DFT results

Within SevenNet-l3i5+D3(BJ) (machine-learned potential), the (10-10) 2H-aluminum phosphide surface (16.7 Å thick) is found to have a γ<sub>surf</sub> of 1.05 J/m².

Within PBEsol, the (11-20) In<sub>5</sub>N<sub>2</sub>As<sub>3</sub> surface (space group R3m, #160) (4.0 Å thick) is found to have a γ<sub>surf</sub> of 0.33 J/m².

the (010) In<sub>2</sub>GaSb<sub>2</sub>As surface (space group Cm, #8) (9.0 Å thick) was studied in PBE, where its γ<sub>surf</sub> equals 0.38 J/m².

the (010) ordered In<sub>0.25</sub>Ga<sub>0.5</sub>Al<sub>0.25</sub>P surface (space group Cm, #8) (7.8 Å thick) was studied in PBEsol, where its γ<sub>surf</sub> equals 0.72 J/m².

Within PET-OMAD-S (machine-learned potential), the (11-20) cadmium tin phosphide surface (space group R3m, #160) (8.5 Å thick) is found to have a γ<sub>surf</sub> of 0.56 J/m².

The (100) facet of rammelsbergite (nickel diarsenide) (space group Pnnm, #58) (9.3 Å thick) was studied in PBE, where its γ<sub>surf</sub> equals 1.18 J/m².

the (001) rutile-type zirconia surface (space group P4<sub>2</sub>/mnm, #136) (6.5 Å thick) was studied in PBEsol, where its γ<sub>surf</sub> equals 1.51 J/m². Experimentally, ZrO2 (amorphous) has a mean surface energy of 0.7 J/m² (surface enthalpy, derived from experimental data).

Within LDA, the (010) surface of Ag2CuAl2 (space group Immm) (7.8 Å film) (remark: doubtful: it includes the strain energy of another functional's geometry) is found to have a γ<sub>surf</sub> of 1.40 J/m².